## amorphous InGaZnO4 of low density (4.75 g/cm³), Zn atom (neighbours O at 1.91, 1.93, 2.00 and 2.02 Å; nearest metal Ga at 2.75 Å; 4.55 Å from the defect) at an O vacancy (charge +1; the missing O was bonded to 2 In and 1 Ga; nearest metals Ga at 1.8 Å, In at 2.1 Å, Zn at 3.3 Å, In at 3.5 Å and In at 3.7 Å)
LAK on r2SCAN geometries results
remark: a learned potential made the glass; this form is never the stable one in HSE06
s-like net spin within the atom's PAW radius: 0.004 electrons
spin-up minus spin-down p occupancy of the atom's PAW sphere: 0.004 electrons
nd↑ − nd↓ in the atom's PAW sphere: 0.004 electrons

## α-cristobalite SiO2(101) at a single-silanol coverage of 4.9 groups/nm², etch step (*O)3Si(OCH3) + HF(g) + H2O(g) → (*O)3SiF + CH3OH(g) + H2O(g) (HF replacing OCH3, with H2O as the proton's relay), simulation box with 1.63 nm² in-plane area
HSE06-D3(BJ)//r2SCAN+rVV10 results
computed thin-slab bandgap (before the etch step, surface states included): 7.31 eV
E_HOMO (slab, before reaction, vs. vacuum): -8.57 eV
slab LUMO energy vs. vacuum before the reaction step: -1.26 eV
computed Eg (thin slab with surface states, after the step, any gaseous product desorbed): 7.66 eV
highest occupied energy level of the slab relative to vacuum after the reaction step and removal of any gaseous product: -9.13 eV
vacuum-aligned lowest unoccupied level of the product slab, free of gaseous products: -1.47 eV